Relaxed structures from a DFT study of the gas-phase oxidative addition CoCl2 + Si2H6 → Co(SiH3)2Cl2

They can include metastable forms and fragments. Learned potentials proposed many of the starting structures.

A free molecule (2 Cl, 1 Co, 6 H and 2 Si atoms, doublet), relaxed in ωB97X-D3(BJ):
11
pbc="F F F"
Co -1.01 0.872 -0.542
Cl -1.765 1.416 1.328
Cl -0.478 0.529 -2.533
Si -0.67 -1.234 0.216
H -0.675 -1.398 1.68
H 0.519 -1.905 -0.366
H -1.915 -1.761 -0.396
Si 1.173 0.797 0.055
H 2.085 0.178 -0.923
H 1.318 2.274 0.076
H 1.418 0.233 1.405
